Calculated properties

When the reaction O-[C6H11]* + Hf(NMe2)4 → O-Hf(NMe2)3* + [C6H11]NMe2 (Hf(NMe2)4 = tetrakis(dimethylamido)hafnium) at a full inhibitor layer of 3-hexyne (bound by hexyne + H* → C6H11*; 2.7 per nm²) on a-TiO2 with a surface OH coverage of 4.1 per nm² (slab cell with a surface area of 1.46 nm²) is calculated with r²SCAN+rVV10 (remark: one patch of a glass that a learned potential made), the reacting C-N distance at the transition state is 1.48 Å, the reacting Hf-O distance at the transition state is 2.07 Å, the reacting C-O distance at the transition state is 1.84 Å and the reacting Hf-N distance at the transition state is 2.66 Å.
We ran r²SCAN+rVV10 on the reaction O-[C6H11]* + HfCp(NMe2)3 → O-Hf(C5H5)(NMe2)2* + [C6H11]NMe2 (HfCp(NMe2)3 = (cyclopentadienyl)tris(dimethylamido)hafnium) at a full inhibitor layer of 3-hexyne (bound by hexyne + H* → C6H11*; 2.5 per nm²), less one molecule per cell, on a-HfO2 with a surface OH coverage of 6.7 per nm² (slab cell with a surface area of 1.19 nm²) (remark: an unconfirmed saddle; one patch of a glass that a learned potential made) and found that its reacting C-N distance at the transition state is 1.48 Å, its reacting Hf-O distance at the transition state is 2.03 Å, its reacting C-O distance at the transition state is 1.95 Å and its reacting Hf-N distance at the transition state is 2.59 Å.